DFT results

[PBEsol ΔSCF on r2SCAN+rVV10 geometries] bare m-ZrO2(-111) surface, surface Zr atom (bonded to 6 O, and to S of the adsorbate; 1.3 Å below the adsorbate-free surface's top heavy atom) beside reacted H2S (split into SH (on Zr) and H (on O)), at a coverage of 0.75/nm² (remark: its lab check passed, but had no case like this; its calibration, in a metal, may not carry over; other products may be lower; less sure for a transition metal in a compound): Zr 3d5/2 XPS peak position on a binding-energy scale zeroed at the adsorbate-free surface's vacuum level and calibrated with one measured line = 186.26 eV